Computed values

We ran harmonic transition-state theory on r²SCAN+rVV10//rev-vdW-DF2 on RhCl(CO)2* dissociation into RhCl(CO)* and CO* on Cl-precovered Rh(211) (5.6 Cl/nm²) (in-plane cell area 1.07 nm²) (remark: the same calculation in rev-vdW-DF2 missed its lab check on clean surfaces' barriers; the layer rearranges into a higher form than its reference, and a lower one may exist; any barrier to entering the layer is left out; the slab's lower magnetic state isn't used; may be too fast, as any rise to the separated fragments isn't counted) and found that its log10(reaction probability per collision from the gas) at 300 °C, site blocking by the layer ignored is 0.0.
When the reaction CH3CH(CH3)OH* → CH3CH(CH2)OH* + H* on Mo(110) precovered with 2.3 (Cp) per nm² (1.75 nm² cell) is calculated with harmonic transition-state theory on rev-vdW-DF2 (remark: this method missed its lab check on clean surfaces' barriers; any barrier to entering the layer is left out; may be too fast, as any rise to the separated fragments isn't counted), the log10(reaction probability per collision from the gas) at 300 °C, site blocking by the layer ignored is -3.1.
We ran harmonic transition-state theory on rev-vdW-DF2 on the decomposition of surface-bound HCHO to surface-bound CH2 and O on Ir(111) with 2.9 coadsorbed CH2CHCH2 per nm² (in-plane cell area 1.03 nm²) (remark: this method missed its lab check on clean surfaces' barriers; any barrier to entering the layer is left out) and found that its log10(reaction probability per collision from the gas) at 300 °C, site blocking by the layer ignored is -4.3.
We ran harmonic transition-state theory on RPBE//rev-vdW-DF2 on cleavage of SiH3N(CH3)2* into SiH2N(CH3)2* + H* on a TaSi2(10-12) slab terminated by Si and pre-covered by 7.9 CH3 per nm² (in-plane cell area 1.53 nm²) (remark: the layer has a lower arrangement that the search missed; the surface itself rearranges; may be too fast, as any rise to the separated fragments isn't counted) and found that its log10(reaction probability per collision from the gas) at 300 °C, site blocking by the layer ignored is -27.8.
When the decomposition of surface-bound HCOOH to surface-bound HCOO and H on Ru(10-15) with 8.9 coadsorbed CO per nm² (in-plane cell area 1.35 nm²) is calculated with harmonic transition-state theory on RPBE//rev-vdW-DF2 (remark: the search may have missed a lower arrangement of the layer; any barrier to entering the layer is left out), the log10(reaction probability per collision from the gas) at 300 °C, site blocking by the layer ignored is -13.3.
We ran harmonic transition-state theory on RPBE//rev-vdW-DF2 on the reaction Si2H6* → 2 SiH3* on Si-terminated CoSi2(111) precovered with 9.9 Cl per nm² (1.12 nm² cell) (remark: the layer has a lower arrangement that the search missed; the surface itself rearranges; the layer rearranges into a higher form than its reference, and a lower one may exist; may include a further rebuilding of the surface; no saddle, and the path may rise further) and found that its log10(reaction probability per collision from the gas) at 300 °C, site blocking by the layer ignored is -45.6.
We ran harmonic transition-state theory on optB88-vdW//rev-vdW-DF2 on the splitting of surface-bound MoO2Cl2 into adsorbed MoOCl2 and one oxygen adatom on the silicon-terminated (110) face of Mo3Si precovered with 7.4 chlorine atoms per square nanometer (in-plane cell area 1.35 nm²) (remark: the same calculation in rev-vdW-DF2 missed its lab check on clean surfaces' barriers; the layer rearranges into a higher form than its reference, and a lower one may exist; any barrier to entering the layer is left out; may be too fast, as any rise to the separated fragments isn't counted) and found that its log10(reaction probability per collision from the gas) at 300 °C, site blocking by the layer ignored is -1.7.
We ran harmonic transition-state theory on r²SCAN+rVV10//rev-vdW-DF2 on the reaction Cu(P(CH3)3)(acac)* → Cu(P(CH3)3)* + acac* on Al-terminated θ-CuAl2(001) precovered with 21.9 Cu per nm² (1.83 nm² cell, acac: acetylacetonate) (remark: the same calculation in rev-vdW-DF2 missed its lab check on clean surfaces' barriers; the saddle has no imaginary mode on a rigid slab; the surface itself rearranges; counts from the reactant's rearranged layer; the layer is metastable; may be too fast, as any rise to the separated fragments isn't counted) and found that its log₁₀ of the surface reaction probability per collision from the gas phase at 300 °C is 0.0.
We ran harmonic transition-state theory on optB88-vdW//rev-vdW-DF2 on the splitting of surface-bound Nb(CH3)3Cl2 into adsorbed Nb(CH2)(CH3)2Cl2 and one hydrogen adatom on the silicon-terminated (10-12) face of NbSi2 precovered with 7.8 chlorine atoms per square nanometer (in-plane cell area 1.53 nm²) (remark: the same calculation in rev-vdW-DF2 missed its lab check on clean surfaces' barriers; the layer has a lower arrangement that the search missed; the surface itself rearranges; the layer rearranges into a higher form than its reference, and a lower one may exist; may be too fast, as any rise to the separated fragments isn't counted) and found that its log10(reaction probability per collision from the gas) at 300 °C, site blocking by the layer ignored is -21.1.
We ran harmonic transition-state theory on r²SCAN+rVV10//rev-vdW-DF2 on the reaction AlH3(N(CH3)3)* → AlH2(N(CH3)3)* + H* on Al-terminated Al3Ti(110) precovered with 6.4 I per nm² (in-plane cell area 1.4 nm²) (remark: the same calculation in rev-vdW-DF2 missed its lab check on clean surfaces' barriers; the layer has a lower arrangement that the search missed; any barrier to entering the layer is left out; may be too fast, as any rise to the separated fragments isn't counted) and found that its log10(reaction probability per collision from the gas) at 300 °C, site blocking by the layer ignored is 0.0.
We ran harmonic transition-state theory on optB88-vdW//rev-vdW-DF2 on the reaction Ni(CH2CHCH2)(Cp)* → Ni(cyclo[CCHCHCHCH])(CH2CHCH2)* + H* on Ni-terminated δ-Ni2Si(100) (axes b < a < c) precovered with 22.9 Ni per nm² (in-plane cell area 1.05 nm²) (remark: the same calculation in rev-vdW-DF2 missed its lab check on clean surfaces' barriers; the program warned about an electronic state; may be too fast, as any rise to the separated fragments isn't counted) and found that its log₁₀ of the surface reaction probability per collision from the gas phase at 300 °C is 0.0.
When the reaction Sc(Me-amd)Cp2* → ScCp2* + Me-amd* on Al/Sc-terminated Al3Sc(111) precovered with 6.9 H per nm² (2.03 nm² cell, Me-amd: N,N'-dimethylacetamidinate) is calculated with harmonic transition-state theory on r²SCAN+rVV10//rev-vdW-DF2 (remark: the same calculation in rev-vdW-DF2 missed its lab check on clean surfaces' barriers; the search may have missed a lower arrangement of the layer; any barrier to entering the layer is left out; only an estimate, as no saddle converged; may be too fast, as any rise to the separated fragments isn't counted; further bonds break past the saddle), the log10(reaction probability per collision from the gas) at 300 °C, site blocking by the layer ignored is -11.0.
When the reaction SiHCl3* → SiCl3* + H* on Si-terminated tetragonal WSi2(112) precovered with 8.0 Cl per nm² (1.24 nm² cell) is calculated with harmonic transition-state theory on rev-vdW-DF2 (remark: this method missed its lab check on clean surfaces' barriers; the surface itself rearranges; counts from the reactant's rearranged layer; the top may be too high, as its layer is in a higher form than the reactant's; may include a further rebuilding of the surface; may be too fast, as any rise to the separated fragments isn't counted), the log10(reaction probability per collision from the gas) at 300 °C, site blocking by the layer ignored is -26.1.
When the reaction SiH3N(CH3)2* → N(CH3)2* + SiH3* on Si-terminated tetragonal MoSi2(112) precovered with 16.9 Si per nm² (1.24 nm² cell) is calculated with harmonic transition-state theory on RPBE//rev-vdW-DF2 (remark: the layer has a lower arrangement that the search missed; the surface itself rearranges; the layer rearranges into a lower form than its reference; may be too fast, as any rise to the separated fragments isn't counted), the log₁₀ of the surface reaction probability per collision from the gas phase at 300 °C is -8.4.
When the reaction CO2* → CO* + O* on Ru/Si-terminated CsCl-type RuSi(110) precovered with 6.2 CO per nm² (0.97 nm² cell) is calculated with harmonic transition-state theory on r²SCAN+rVV10//rev-vdW-DF2 (remark: the same calculation in rev-vdW-DF2 missed its lab check on clean surfaces' barriers; any barrier to entering the layer is left out), the log10(reaction probability per collision from the gas) at 300 °C, site blocking by the layer ignored is -1.5.
When the cleavage of AlH(CH3)2* into Al(CH3)2* and H* on the (110) face of Al/Ni-terminated NiAl predosed with 2.4 acac per square nanometre (1.64 nm² cell, acac: acetylacetonate) is calculated with harmonic transition-state theory on rev-vdW-DF2 (remark: this method missed its lab check on clean surfaces' barriers), the log10(reaction probability per collision from the gas) at 300 °C, site blocking by the layer ignored is 0.0.